{"compound": "unmodified palladium (111)", "system": "ordered monolayer of the thiol C6H6S (R-SH → RS* + ½ H2, R = phenyl), 4.36 molecules per nm², 2 per cell", "method": "r2SCAN+rVV10 on rev-vdW-DF2 geometries", "remark": "this kind of calculation missed its lab check; r2SCAN+rVV10's magnetism here may be an artefact; such changes were mostly too negative", "work function difference (coated minus uncoated) [eV]": -1.79}
{"compound": "hydroxylated wurtzite ZnO(0001), with 5.6 bridging OH per nm²", "system": "O atom (in C3H9O3Sn; bonded to C and Sn; one of 2 alike) of the adsorbed product of the step O-H* + Sn(OMe)4 → O-Sn(OMe)3* + MeOH, coverage 0.92 per nm²", "method": "HSE06 ΔSCF on r2SCAN+rVV10 geometries", "remark": "not checked against measurements; the slab has an unscreened polarization field; the product may have lower forms", "core-level O 1s binding-energy shift (relative to O bonded to C and Sn in gaseous Sn(OMe)4) [eV]": -3.15}